Simulation summary

crystal  symmetry  system  functional  remark  result  measured
CdVO$_3$  Cmmm  -  DFT-PBEsol  without LO-TO splitting  highest-frequency Γ mode without LO–TO splitting 858 cm^-1  -
GeMoTe3  -  sheet  DFT-PBE  -  D(E) averaged from about 0.2 eV below to about 0.2 eV above E$_F$ 0.520 states/eV per atom; spin polarization near the Fermi level 60.10 %; maximum spin magnetic moment on a single atom 2.007 Bohr magnetons  -
ordered In$_{0.2}$Ga$_{0.8}$P  I-4  -  DFT-PBEsol  -  average volume per atom 21.0 A^3/atom  -
Al$_6$As$_5$Sb  Cm  -  PET-OMat-S (machine-learned potential)  -  softest optical mode frequency at q = 0 (negative if unstable) 53.58 cm^-1  -
MnWO4  P2/c  no spin  PBE+U  doubtful: it includes the strain energy of another functional's geometry  ΔE vs. FM start 4674 meV per Mn atom  -
BeZnSe$_2$  P3m1  -  DFT-r2SCAN  -  average volume per atom 19.9 A^3/atom  -
NiGe2  Cmce  -  revTPSS  doubtful: it includes the strain energy of another functional's geometry  formation energy -0.27 eV per atom  -
4H-zinc sulphide  -  started as P63mc (form 1)  PBE0@PBE  -  calculated min. direct gap 3.951 eV  band gap = 3.85 eV (4H)
TiNbCo$_3$Al$_3$  R-3m  -  SCAN  doubtful: it includes the strain energy of another functional's geometry  formation energy -0.24 eV per atom  -
ordered Hf$_{0.5}$Ti$_{0.5}$Si$_{0.5}$Ge$_{0.5}$  Pm  -  DFT-PBEsol  -  a-axis lattice constant 4.578 Å; b-axis length 3.767 Å; unit cell dimension c 7.570 Å; crystal density 8.356 g/cm3; average nearest-neighbor distance ⟨d$_{NN}$⟩ 2.617 Å; ∠(a, c) of the conventional cell 95.26 degrees  -
TaRe  Cmmm  -0.5% uniaxial strain along [010]  PET-OMat-S (machine-learned potential)  -  average volume per atom 16.4 A^3/atom  -
Fe3Cu5  Pmm2  -  EAM (force field)  -  average volume per atom 11.9 A^3/atom  -
wurtzite SiGe  P63mc  -  SevenNet-l3i5 (machine-learned potential)  -  K$_0$ 72 GPa  -
B$_3$NPAs  Cm  -  GFN1-xTB (tight binding)  -  average volume per atom 10.4 A^3/atom  -
AuMnSi  F-43m  -  SevenNet-l3i5 (machine-learned potential)  without LO-TO splitting  highest-frequency Γ mode without LO–TO splitting 123 cm^-1  -
ordered ZnS$_{0.2}$Se$_{0.6}$Te$_{0.2}$  Imm2  -1.5% biaxial strain in the (001) plane  PET-OMAD-S (machine-learned potential)  -  average volume per atom 22.5 A^3/atom  -